Calculated properties

MgN2Ta (I4_1/amd, tetragonal) was studied in HSE06 hybrid DFT, where its computed E_gap with SO coupling equals 0.00 eV.